DFT results

Ca2Pd2AgAu5 (P4/mbm) by r2SCAN meta-GGA => ρλ product along the least favorable axis 22.9 ×10⁻¹⁶ Ω m²
tetragonal Ca₅Cd₃ (#123) by r2SCAN meta-GGA => ρλ product along the least favorable axis 14.8 ×10⁻¹⁶ Ω m²
rhombohedral SrScIn₄O₈ (#160) by r2SCAN meta-GGA => ρλ product along the least favorable axis 47.7 ×10⁻¹⁶ Ω m²
hexagonal Hf₅Ge₃P (#193) by r2SCAN meta-GGA => ρλ product along the least favorable axis 30.6 ×10⁻¹⁶ Ω m²